Computed values

DFT-r2SCAN predicts that H_i in a-In-Ti-O (In:Ti = 5:1) (charge state +1, H forms a hydroxyl on an O with three In neighbours (2.21, 2.24, 2.24 Å), nearest other O 1.69 Å from H) (remark: a learned potential made the glass; this method's wavenumbers just missed their lab check) has a harmonic O–H stretch wavenumber of 3040 cm⁻¹, an O-H bond length of 1.000 Å and a Bader atomic charge of H of 0.62 e.
DFT-r2SCAN predicts that H_i in a-Sn-Zn-O (Sn:Zn = 1:1) (total charge -1, hydroxyl O with neighbours Sn (2.07 Å) and Zn (2.35 Å), 2.17 Å between H and the next O) (remark: a learned potential made the glass; this method's wavenumbers just missed their lab check) has a harmonic O–H stretch wavenumber of 3687 cm⁻¹, an O-H bond length of 0.968 Å and a Bader atomic charge of H of 0.59 e.
DFT-r2SCAN predicts that amorphous indium gallium magnesium oxide (In:Ga:Mg = 1:1:1 in atomic ratio) with interstitial hydrogen (charge -1, hydroxyl O bonded to In at 2.14 Å and Mg at 2.24 and 2.42 Å, next O at 1.83 Å from H) (remark: a learned potential made the glass; this method's wavenumbers just missed their lab check) has a harmonic O–H stretch wavenumber of 3307 cm⁻¹, an O-H bond length of 0.986 Å and a Bader atomic charge of H of 0.60 e.
DFT-r2SCAN predicts that amorphous gallium tin zinc oxide (Ga:Sn:Zn = 1:2:4 in atomic ratio) with interstitial hydrogen (total charge -1, hydroxyl O with neighbours Ga (1.84 Å) and Zn (2.04 Å), 1.68 Å between H and the next O) (remark: a learned potential made the glass; this method's wavenumbers just missed their lab check) has a harmonic O–H stretch wavenumber of 3039 cm⁻¹, an O-H bond length of 0.999 Å and a Bader atomic charge of H of 0.61 e.